DFT results

unsupported (010) nanosheet comprising 5 cationic layers of orthorhombic Pca21-Hf0.5Zr0.5O2, clean slab, c as the polar axis, Hf layers alternating with Zr layers by r2SCAN+rVV10 (remark: this method missed its lab check; it may have no barrier to the lower form; only metastable) → change from the bulk in the spacing between cation layers 1 and 2 (counted from the face with the higher vacuum level) -1.7 %, change from the bulk in the spacing between cation layers 2 and 3 (counted from the face with the higher vacuum level) 8.0 %, change from the bulk in the spacing between cation layers 3 and 4 (counted from the face with the higher vacuum level) -0.1 %
free-standing 6-cation-layer film of hexagonal P-3m1 La2O3 with (10-11) faces, 3 H2O adsorbed per side per 55 Å², (2×1) surface unit cell, indices of the 3.9 × 3.9 × 6.1 Å bulk cell by r2SCAN+rVV10 (remark: not checked against measurements) → change from the bulk in the spacing between cation layers 1 and 2 (counted from the surface, mean of both faces) 3.8 %, change from the bulk in the spacing between cation layers 2 and 3 (counted from the surface, mean of both faces) -2.0 %, change from the bulk in the spacing between cation layers 3 and 4 (counted from the surface, mean of both faces) 1.1 %